{"formula": "ordered W0.25Mo0.75Te2", "sg": "Imm2, No. 44", "case": "neutral tellurium-site vacancy (VTe) (site 2 of 4), 24 atoms per supercell, pure elements as reference", "xc": "r²SCAN+rVV10", "remark": "doubtful: it includes the strain energy of another functional's geometry", "ΔEf [eV]": 3.31}
{"formula": "CsRbTl2BrCl5", "sg": "Imm2", "xc": "PBEsol+D3(BJ)", "remark": "doubtful: the cell and its end members may not have kept one structure", "E_mix (ref. Cs2Tl2BrCl5 and Rb2Tl2BrCl5, both I4mm) [meV/atom]": 0.353}
{"formula": "ordered KCl0.8I0.2", "sg": "C2/m, No. 12", "case": "neutral chlorine-site vacancy (VCl) (site 1 of 2), 30 atoms/cell", "xc": "DFT (r2SCAN)", "average outward movement of the atoms coordinating the defect site [Å]": 0.040, "maximum atomic displacement in the host lattice [Å]": 0.042}
{"formula": "Mg5O6Zn(010) surface", "sg": "Cmmm, No. 65", "case": "19.0 Å thick film", "xc": "PBEsol+D3(BJ)", "remark": "doubtful: it includes the strain energy of another functional's geometry", "surface energy σ [J/m^2]": 1.50}